Calculated properties

1. amidinate ligand transfer to the Cu(111) surface (AlH(Me-amd)* → AlH* + Me-amd*), Me-amd: N,N'-dimethylacetamidinate: harmonic transition-state theory on r2SCAN+rVV10//rev-vdW-DF2 (remark: the same calculation in rev-vdW-DF2 missed its lab check on barriers; DFT didn't follow the whole path) log10 of the forward rate constant in s⁻¹ at 200 °C -0.2, log10 of the forward rate constant in s⁻¹ at 300 °C 1.8, log10 of the forward rate constant in s⁻¹ at 400 °C 3.3, log₁₀(k_−1/s⁻¹), reverse step, per site with θ = 1 for each reacting adsorbate, T = 300 °C 11.8
2. O_i defect in amorphous In-Ga-Zn oxide, cation ratio In:Ga:Zn = 2:1:3, at a site where it rests at charge 0 as a peroxide ion, with O bonded to In at 2.16 Å, In at 2.25 Å, In at 2.29 Å, and O bonded to Zn at 2.07 Å, Zn at 2.10 Å: r2SCAN (remark: a learned potential made the glass; not checked against measurements, and a related check on crystals missed; the RPA puts such levels lower in energy; one site in one model; includes a lasting rearrangement of the glass) (0/2-) level's depth below the conduction band minimum 0.64 eV
3. amorphous Si3N4 with 4.3 NH2 and 4.3 NH per nm², carrying the product of Ru(chd)(CO)3 → Ru(chd)(CO)2* + CO, reaction Ru(chd)(CO)2* + H2 → Ru(chd)(CO)(H2)* + CO (with the co-reactant's H-H bond parted), 1.16 nm² periodic slab, gas held at 10 Pa: transition-state theory on ωB97M-V//r2SCAN+rVV10 (remark: not checked against measurements; a lower path may exist; its edge-sharing tetrahedra may be unusually reactive; one patch of a glass that a learned potential made; the slab has a lower form; with estimated vibrations) log10 of the forward rate constant from the adsorbed state (s⁻¹) at 250 °C -3.7
4. atomic F adsorbed on bare β-Ga2O3(010), coverage 0.73 per nm²: rev-vdW-DF2//r2SCAN+rVV10 (remark: not checked against measurements; the gap nearly closes, so it's sensitive to the cell and method; the surface is metastable, as it has a lower form) adsorption energy (negative if bound) -4.15 eV, adsorption energy per half F₂ molecule consumed, free F₂ as reference -2.98 eV
5. Al₈Cu₄Lu [I4/mmm, no. 139], r2SCAN-relaxed structure: HSE06 average Fermi velocity 8.30 ×10⁵ m/s
6. decomposition of surface-bound CH₂NH to CH₂N* and H* on Ru/Si-terminated CsCl-type RuSi (110): harmonic transition-state theory on r2SCAN+rVV10//rev-vdW-DF2 (remark: the same calculation in rev-vdW-DF2 missed its lab check on barriers) log10 of the forward rate constant in s⁻¹ at 200 °C 5.9, log10 of the forward rate constant in s⁻¹ at 300 °C 7.2, log10 of the forward rate constant in s⁻¹ at 400 °C 8.1, log₁₀(k_−1/s⁻¹), reverse step, per site with θ = 1 for each reacting adsorbate, T = 300 °C 2.1, log10 of the reactive sticking coefficient at 300 °C -0.1
7. lanthanum substituted for hafnium and complexed with one oxygen vacancy at the head-to-tail 90° (011) domain boundary in orthorhombic Hf₀.₅Zr₀.₅O₂ (space group Pca21), a twin that exchanges b and c, by the operation (a,c,b), cations ordered in planes that alternate along a, charge +1, defect at (0, 0, 0) and (0.25, -0.25, -0.25) of the non-polar parent's cell, 3-fold O site, one defect per 75 Å² of wall, wall moving with oxygen staying in its cation tetrahedron: LDA on r2SCAN+rVV10 geometries (remark: not checked against measurements; the periodic cell distorts the wall's potential step; the wall slides freely from some places; only estimated from the clean wall's barrier; uncorrected for its images' field, which can attract the wall) overall energy barrier for the domain wall to pass the defect, easier direction 0.729 eV, overall energy barrier for the domain wall to pass the defect, harder direction 0.730 eV
8. cyclo-CH₂CH₂CHCHCH_ads at the N/Ti-terminated TiN(100) surface: rev-vdW-DF2 (remark: this method missed its lab check) energy of formation from CH₄(g) and H₂(g) 4.65 eV
9. He–Co pair (neutral atoms, isolated), lowest-energy state found, with respect to the isolated atoms: scalar-relativistic PBE0 (remark: not checked against measurements) potential energy of interaction with the atoms 0.25 Å apart 758.8 eV, potential energy of interaction with the atoms 0.3 Å apart 491.2 eV, potential energy of interaction with the atoms 0.35 Å apart 329.1 eV, potential energy of interaction with the atoms 0.4 Å apart 227.7 eV, potential energy of interaction with the atoms 0.45 Å apart 162.3 eV, potential energy of interaction with the atoms 0.5 Å apart 118.8 eV
10. appearance of O⁺ from gaseous SbOCl₃ under electron impact (co-products: SbCl₃ + 2 e⁻): r2SCAN-D4//ωB97X-D3(BJ) (remark: not checked against measurements) thermochemical threshold Eth(0 K) 16.08 eV
11. H–Pd pair (neutral atoms, isolated), spin treatment: unrestricted, state: lowest found: scalar-relativistic r2SCAN expectation value of S² at a separation of 0.05 Å 0.75, expectation value of S² at a separation of 0.07 Å 0.75, expectation value of S² at a separation of 0.1 Å 0.75, expectation value of S² at a separation of 0.125 Å 0.75, expectation value of S² at a separation of 0.15 Å 0.75, expectation value of S² at a separation of 0.2 Å 0.75
12. polar orthorhombic (Pca21) HfO2 with La on 12.5% of the cation sites and F on 6.25% of the anion sites, stress-free, one quasi-random Hf28La4O60F4 cell, uniform polarization reversal with the polar and spacer layers swapping roles: r2SCAN (remark: the same calculation in r2SCAN+rVV10 missed its lab check; another path to the same state is lower; real films switch at far lower fields) Ec,int from the path's maximum slope, forward direction 11.8 MV/cm, ideal coercive field from the steepest point of the switching energy profile, backward 9.0 MV/cm
13. amorphous SiO2 with 4.1 OH per nm², full inhibitor layer of 1,3-diisopropylimidazol-2-ylidene (bound by IiPr + H* → C9H17N2*), 1.45 nm² cell, 0.7 molecules per nm²: r2SCAN+rVV10 (remark: one more molecule would fit; one patch of a glass that a learned potential made; the slab has a lower form) mean charge of a molecule's largest adsorbed fragment from Bader analysis 0.94 e, Δμ per cell vs. the uninhibited surface (positive for positive end outward) 0.65 e Å
14. Zr-doped SrTiO₃ perovskite (1 Zr replacing Ti per 4 f.u.), pseudomorphic (001) film on SrVO₃, P4 symmetry: r2SCAN+rVV10 (remark: not checked against measurements; for one orientation of the dopants) mean strontium–ligand distance 2.681 Å, shortest bond distance involving strontium 2.520 Å, effective coordination number (ECN) of strontium 10.1, maximum displacement d_max of Sr from its ideal site 0.14 Å, mean zirconium–ligand distance 2.056 Å, shortest bond distance involving zirconium 2.034 Å
15. diamond cubic Si [Fd-3m], B on Si's site next to interstitial Fe, charge 0, spin 3/2, about C3v symmetry, nucleus: Si with 4 Si at 2.35 to 2.36 Å, 4.54 Å from the atom with the most spin, mean of 3 alike: r2SCAN on HSE06 geometries net unpaired spin inside the atomic Voronoi polyhedron 0.005 electrons
16. Mg-Ta co-doped wurtzite AlN with 25% Mg and 12.5% Ta on the cation sites, (0001) layer biaxially strained by -1%, one quasi-random Al₃₀Mg₁₂Ta₆N₄₈ structure, one polar domain: r2SCAN+rVV10 (remark: this method missed its lab check) effective thin-film piezoelectric coefficient d33,f (substrate-clamped, along the surface normal) 6.75 pm/V
17. freestanding Hf₀.₅Zr₀.₅O₂ membrane with (101) faces and 12 cation layers, derived from the polar oIII polymorph (Pca2_1), polar c axis, layer-by-layer Hf/Zr ordering, OH⁻ and H⁺ adsorbed on the positive and negative faces respectively, each at 1 per 37 Å²: one-shot HSE06 on r2SCAN+rVV10 orbitals and geometries (remark: not checked against measurements) surface energy σ (mean of both faces, relative to the crystal and free H2O at 0 K) 1.20 J m-2, E − E_ref (ref.: bulk monoclinic P21/c with isolated H₂O at 0 K) 296.5 meV per cation, parent bulk phase energy with the monoclinic (P21/c) bulk set to zero 66.1 meV per cation, energy of reaction of the pristine film with H₂O, per charge pair formed on its faces (negative if exothermic) -3.205 eV
18. reaction AlCpI* → AlI* + (Cp)* on Al/Ir-terminated IrAl(110): rev-vdW-DF2 (remark: this method puts whole depositions too far uphill) reaction energy for separately adsorbed reactants and products 0.22 eV
19. the aqueous cleavage of the Si-N bond of Si(OH)3-NH2 (a cluster model of silicon nitride) by F⁻ with NH4⁺, 3 further explicit waters, etchant at 1 mol/L, its parts already together, associative path: ωB97M-V/SMD//B3LYP-D4 (remark: this method missed its lab check) ΔE_elec of the reactant complex vs. separated reactants -49.1 kJ mol⁻¹, electronic energy of the first transition structure (Si–F formation accompanied by H transfer) measured from the reactants at infinite separation -30.7 kJ mol⁻¹, electronic energy of the intermediate adduct with respect to the isolated reactants -84.9 kJ mol⁻¹, electronic energy of the silicon–nitrogen bond cleavage transition state (TS2) referenced to the infinitely separated reactants -57.9 kJ mol⁻¹, electronic energy of the post-reaction complex with respect to the separated reactants -84.2 kJ mol⁻¹
20. amorphous Al2O3 with 7.2 OH per nm², reaction O-H* + MoOF4 → O-MoOF3* + HF at a full inhibitor layer of bis(dimethylamino)dimethylsilane (bound by SiMe2(NMe2)2 + H* → SiC4H12N* + C2H7N; 1.8 per nm²), 1.11 nm² cell: HSE06-D3(BJ)//r2SCAN+rVV10 (remark: not checked against measurements; one patch of a glass that a learned potential made; the slab has a lower form) reaction energy from the separated reactants to the adsorbed products -1.37 eV, overall reaction energy, separated reactants to separated products -1.28 eV
21. a-InGaZnO₄ model prepared by cooling at 3 K/ps, O atom (bonded to 2 In and 1 Ga at 1.83 to 2.18 Å), sample 3, generated by quenching, no defect introduced: LAK on r2SCAN geometries (remark: such values missed their lab check; a learned potential made the glass) C_Q (e²qQ/h) of ¹⁷O 4.09 MHz
22. amorphous In-Ga-Zn oxide (In:Ga:Zn = 4:2:3), O atom (bonded to 1 In and 3 Zn; 3.19 Å from the defect) at an O vacancy holding two H (charge +2; as one H on metal and a hydroxyl; the missing O was bonded to 2 In and 2 Ga; nearest metals Ga at 1.8 Å, Ga at 2.2 Å, In at 2.4 Å, In at 2.5 Å and Zn at 3.5 Å): r2SCAN (remark: not checked against measurements; a learned potential made the glass; without the cell's charged background, about 0.2 eV higher per unit of positive charge; with the core hole its sign may differ) initial-state O 1s core-level binding energy shift relative to the O average in the defect-free film 0.46 eV, initial-state chemical shift of the O 1s XPS binding energy from the same atom's defect-free value 0.16 eV
23. interstitial H in amorphous In-Ga-Zn oxide (In:Ga:Zn = 3:2:1), 174-atom sample no. 6: HISS (remark: a learned potential made the glass; not checked against measurements) +1/-1 charge-state transition level measured downward from the CBM (each charge at its preferred site, non-hydride configurations excluded at -1) -0.66 eV, CTL (+1/-1) depth from the CBM, most stable site at each charge -0.51 eV
24. amorphous ternary oxide containing indium and zinc in a mole ratio of 1 to 1, O atom (bonded to 4 In at 2.08 to 2.49 Å), sample 1, generated by quenching, no defect introduced: r2SCAN with semicore states (remark: such values missed their lab check; a learned potential made the glass) C_Q (e²qQ/h) of ¹⁷O 2.66 MHz